DFT results

Cs1 Po1 (space group P6₃/mmc, No. 194) was studied in PBEsol+D3, where its heat of formation equals -0.86 eV/atom.
Co8 Ga2 Mn1 V5 (space group Amm2, No. 38) was studied in GGA-PBEsol (remark: doubtful: it relaxed to a cell whose proportions differ from the given one's by over 8%), where its heat of formation equals -0.20 eV/atom.
O5 Sc2 Sr2 (space group C2/m, No. 12) was studied in BLYP (remark: doubtful: it includes the strain energy of another functional's geometry), where its heat of formation equals -3.43 eV/atom.
As2 W1 (space group C2/m, No. 12) was studied in LDA (remark: doubtful: it includes the strain energy of another functional's geometry), where its heat of formation equals -0.06 eV/atom.
Within WC, Au3 Ca2 Sr1 (space group P4/mmm, No. 123) is found to have a heat of formation of -0.74 eV/atom.
Within LDA, FeRu3Al12 (space group Amm2) (remark: doubtful: it includes the strain energy of another functional's geometry) is found to have a heat of formation of -0.44 eV/atom.
Within PET-OMat-S+D3(BJ) (machine-learned potential), Hf2 S1 Se3 (space group P2/m, No. 10) is found to have a heat of formation of -1.43 eV/atom.
Sc5GeSeS4 (space group C2/m) was studied in r²SCAN, where its heat of formation equals -1.97 eV/atom.
HfZr5C2P2 (space group Amm2) was studied in r²SCAN, where its heat of formation equals -1.20 eV/atom.
Within PET-MAD-S 1.6 (machine-learned potential), Ge1 Ti2 (space group P6₃/mmc, No. 194) is found to have a heat of formation of -0.63 eV/atom.
Within r²SCAN, Sc5PdNi4 (space group P4/mmm) is found to have a heat of formation of -0.57 eV/atom.
Within LDA, N8 Si3 Sn3 (space group Cc, No. 9) is found to have a heat of formation of -0.67 eV/atom.
Ag1 Sb3 Te4 (space group I4/mmm, No. 139) was studied in r²SCAN+D3(BJ)-ATM, where its heat of formation equals -0.03 eV/atom.
Within LDA, Mg1 O3 Si1 (space group Cm, No. 8) (remark: doubtful: it includes the strain energy of another functional's geometry) is found to have a heat of formation of -2.87 eV/atom. In the lab, Mg1 O3 Si1 (enstatite, Pbca) shows a formation enthalpy of -1545.6 kJ/mol (298.15 K).
Within r²SCAN, S4 Sb4 Se4 Si1 (space group Imm2, No. 44) is found to have a heat of formation of -0.34 eV/atom.
Within GGA-PBEsol, Cr2 Mo1 N4 Nb2 W3 (space group I4mm, No. 107) is found to have a heat of formation of -0.58 eV/atom.
Sr4S3 (space group R-3m) was studied in GGA-PBEsol, where its heat of formation equals -1.86 eV/atom.
Within r²SCAN, Co1 Fe1 Ni3 (space group Cm, No. 8) is found to have a heat of formation of -0.06 eV/atom.
Within PET-MAD-S 1.6 (machine-learned potential), Al5 Ga1 La2 (space group Amm2, No. 38) is found to have a heat of formation of -0.53 eV/atom.
Within HSE, Ag4 Al3 Ga1 S8 (space group C2, No. 5) is found to have a heat of formation of -0.83 eV/atom.
Co4 Ni1 (space group C2/m, No. 12) was studied in GGA-PBEsol, where its heat of formation equals 0.01 eV/atom.
Within GGA-PBEsol, Ag2 Au6 In1 Sb1 (space group C2, No. 5) is found to have a heat of formation of -0.06 eV/atom.
Ca1 Se6 Y5 (space group C2/m, No. 12) was studied in GGA-PBEsol, where its heat of formation equals -1.89 eV/atom.
Within HSE, B1 Pt2 (space group Fddd, No. 70) (remark: doubtful: it includes the strain energy of another functional's geometry) is found to have a heat of formation of -0.33 eV/atom.